{"formula": "RbHS", "sg": "Cmcm, orthorhombic", "case": "at 3 GPa, started as Ama2", "xc": "RPA@r2SCAN", "H − H(Cmcm) [meV atom⁻¹]": 0.020}